First-principles data

LDA predicts that Pb substituting for Bi in Sc5SnBi4 (I4/m) (1 in 12) (remark: doubtful: it includes the strain energy of another functional's geometry) has a substitution energy of 1.00 eV.
r²SCAN predicts that an As dopant on a Te site in Pb₄S₂SeTe (No. 2) (1 of 4 replaced) has a substitution energy of 1.38 eV.
MACE-MPA-0 (machine-learned potential) gives a Ge dopant on a Pb site (site 1 of 3) in Pb₄Sn₄Se₃Te₅ (No. 8) (1 of 8 replaced) a substitution energy of 0.81 eV.
MACE-MPA-0 (machine-learned potential) predicts that a Ni dopant on a Co site (next to 6 Co, 2 Ge and 3 Si) in Co₇Ge₃Si (No. 156) (1 of 21 replaced) has a substitution energy of -0.10 eV.
PBEsol gives a Si dopant on a P site (site 2 of 2) in Al₆P₂As₃Sb (No. 6) (1 of 8 replaced) a substitution energy of 2.20 eV.
PET-MAD-S 1.6 (machine-learned potential) predicts that a Zn dopant on an In site in Pd₃In (No. 59) (1 of 8 replaced) has a substitution energy of 0.62 eV.
MS-PBEl predicts that a Sn dopant on an In site in Hf₂Nb₂In (No. 139) (1 of 5 replaced) (remark: doubtful: it includes the strain energy of another functional's geometry) has a substitution energy of -0.37 eV.
r²SCAN gives a La dopant on a Mo site in 2H-molybdenum(IV) telluride (1 of 8 replaced) (remark: doubtful: it includes the strain energy of another functional's geometry) a substitution energy of 0.13 eV.
PET-OMat-S (machine-learned potential) predicts that an Ag dopant on a Mn site in MnNi₃S₄ (No. 215) (1 of 4 replaced) has a substitution energy of 4.01 eV.
r2SCAN+rVV10 predicts that an I dopant on a S site in braggite (PdPt₃S₄) (1 of 16 replaced) has a substitution energy of 2.23 eV.
SevenNet-0 (machine-learned potential) gives a Ga dopant on an As site (next to 6 Nb) in TaNbCAs (No. 187) (1 of 8 replaced) a substitution energy of 0.55 eV.
PET-MAD-S 1.6 (machine-learned potential) gives a Pb dopant on a Ti site in CaTi₂O₄ (No. 63) (1 of 12 replaced) a substitution energy of 5.67 eV.
r2SCAN+D3(BJ)-ATM gives an As dopant on a Nb site in indium orthoniobate (No. 13) (1 of 4 replaced) a substitution energy of 6.00 eV.
PET-OMat-S (machine-learned potential) gives an In dopant on a Nb site in niobium(II) oxide (No. 221) (1 of 12 replaced) a substitution energy of 2.38 eV.
SevenNet-0+D3(BJ) (machine-learned potential) gives an Y dopant on a Ba site (12-fold site) in Ba₃SrNb₂O₉ (No. 164) (1 of 9 replaced) a substitution energy of -0.01 eV.
r2SCAN+D3(BJ) gives a P dopant on a Se site (site 4 of 4) in VMo₂NbSe₈ (No. 187) (1 of 24 replaced) (remark: doubtful) a substitution energy of 1.45 eV.
PET-OMat-S (machine-learned potential) predicts that a Bi dopant on a Nb site (site 1 of 2) in Ti₃Nb₂VN₆ (No. 25) (1 of 8 replaced) has a substitution energy of 6.25 eV.
HSE06 predicts that a Ca dopant on a Zr site (6-fold site) in Zr₃AlC₂ MAX phase (1 of 18 replaced) has a substitution energy of 4.04 eV.
optPBE-vdW gives a Ta dopant on a Nb site (site 1 of 2) in columbium carbide (No. 194) (1 of 24 replaced) (remark: doubtful: it includes the strain energy of another functional's geometry) a substitution energy of 0.04 eV.
r²SCAN gives a Li dopant on a Mg site in MgZrRuRh (No. 99) (1 of 8 replaced) a substitution energy of 1.08 eV.
PBEsol gives a B dopant on a N site in Ti₄SnSiN₂ (No. 187) (1 of 8 replaced) a substitution energy of 2.35 eV.
r²SCAN predicts that a F dopant on an O site (4-fold site) in pyrochlore manganese pyroantimonate (1 of 28 replaced) (remark: not the ground state) has a substitution energy of -1.06 eV.
HSE06 predicts that a Ta dopant on a Nb site in NbPt₅Pd₂ (No. 139) (1 of 5 replaced) has a substitution energy of -0.35 eV.
r²SCAN gives a Ni dopant on a Fe site in D019 Fe₃Ga (No. 194) (1 of 18 replaced) a substitution energy of -0.27 eV.
PET-OMat-S+D3(BJ) (machine-learned potential) gives Ni substituting for Mg in zinc-blende MgSe (F-43m) (1 in 27) a substitution energy of 3.12 eV.
MACE-MPA-0 (machine-learned potential) predicts that an Al dopant on a Hg site in AgHg₂InTe₄ (No. 121) (1 of 8 replaced) has a substitution energy of -0.32 eV.
BEEF-vdW predicts that a Ru dopant on a Rh site in HfRh₂Ga (No. 139) (1 of 16 replaced) (remark: doubtful: it includes the strain energy of another functional's geometry) has a substitution energy of 0.47 eV.
r²SCAN predicts that a Bi dopant on a Nb site in NbPt₂ (No. 71) (1 of 9 replaced) has a substitution energy of 3.38 eV.
PET-MAD-S 1.6 (machine-learned potential) gives a P dopant on a S site (site 1 of 2) in a sheet of Pt₃TeS₄Se (1 of 16 replaced) a substitution energy of 0.81 eV.
HSE06 predicts that an Ir dopant on a Co site in FeCoNiAl (No. 216) (1 of 8 replaced) (remark: doubtful: it includes the strain energy of another functional's geometry) has a substitution energy of -0.39 eV.
PBEsol gives a Li dopant on a Zn site (site 1 of 5) in Mg₃Zn₅Se₄Te₄ (No. 6) (1 of 10 replaced) a substitution energy of -0.10 eV.
r²SCAN predicts that a Bi dopant on a Te site (site 1 of 2) in SnPtS₃Te (No. 8) (1 of 4 replaced) (remark: doubtful: it includes the strain energy of another functional's geometry) has a substitution energy of 0.39 eV.